Within RPBE, the (130) surface of ScHf6TaGe16 in C2 (remark: on the HfTaGe6 side of (130), next to Hf and Ta) is found to have an energy of H2's fragments side by side in RPBE of -0.25 eV.
A (010) slab of KSrRh3PtBi4 in P-1, no. 2 was studied in RPBE (remark: on (010), next to Rh), where its energy of H2's fragments side by side in RPBE equals 0.08 eV.
A (011) slab of PdPtSi2 in P21/m, no. 11 was studied in RPBE (remark: on (011), next to Si), where its energy of H2's fragments side by side in RPBE equals -1.17 eV.
A (0001) slab of Ba13W10O39 in R-3m, no. 166 was studied in RPBE (remark: on the first side of (0001), next to O), where its energy of H2's fragments side by side in RPBE equals 2.18 eV.
A (100) slab of FeCoSi2 in P21, no. 4 was studied in RPBE (remark: on (100), next to Co), where its energy of H2's fragments side by side in RPBE equals -0.30 eV.